First-principles data

HSE06 ΔSCF on r²SCAN geometries gives a Zn atom (neighbours O at 1.89, 1.95, 2.01 and 2.02 Å; nearest metal In at 2.93 Å) in amorphous InGaZnO4 of low density (5.53 g/cm³) (defect-free, quenched sample 8) (remark: not checked against measurements; a learned potential made the glass) a core-level Zn 2p binding-energy shift (relative to its element's mean in the defect-free film) of -0.39 eV.